Calculated properties

We ran r²SCAN on YAgSSe in P21 (at 2 GPa) and found that its electron effective mass is 0.47 m_e.

When CrGe<sub>2</sub> (chromium germanide) in P6<sub>2</sub>22 is calculated with r²SCAN (remark: doubtful), the electron effective mass is 2.31 m_e.

When Rb2TeSeS4 in P1 (-2.4% uniaxial strain along [001]) is calculated with r²SCAN, the electron effective mass is 0.88 m_e.

We ran LDA on Sr<sub>4</sub>CaS<sub>5</sub> (strontium calcium sulfide) in I4/mmm (remark: doubtful) and found that its electron effective mass is 0.39 m_e.

When Ge<sub>2</sub>TeS<sub>3</sub> in C2 (-0.5% uniaxial strain along [010]) is calculated with TASK, the electron effective mass is 0.96 m_e.

We ran PBEsol on beta′-MoO<sub>3</sub> (at 1.5 GPa) and found that its electron effective mass is 0.53 m_e.

We ran r²SCAN on RbSr<sub>2</sub>BiO<sub>5</sub> (rubidium strontium bismuth oxide) in Immm and found that its electron effective mass is 0.58 m_e.

We ran rVV10 on C<sub>4</sub>H<sub>4</sub>O<sub>2</sub> in P2<sub>1</sub> (at 1.5 GPa) and found that its electron effective mass is 1.68 m_e.

When C<sub>2</sub>H<sub>7</sub>N<sub>3</sub>O<sub>2</sub> in P-1 (at 3 GPa) is calculated with LDA, the electron effective mass is 2.73 m_e.

When C<sub>24</sub>H<sub>14</sub>N<sub>2</sub>O<sub>2</sub>S<sub>2</sub> in P2<sub>1</sub>/c is calculated with HSEsol (remark: doubtful), the electron effective mass is 4.30 m_e.

When Na2Ga2SeTe3 in Fmm2 (+2.4% biaxial strain in the (010) plane) is calculated with LDA (remark: doubtful: the gap is so narrow that the bands may be inverted), the electron effective mass is 0.24 m_e.

When PN<sub>2</sub>Br<sub>5</sub> in P1 is calculated with PBEsol+D3, the electron effective mass is 1.39 m_e.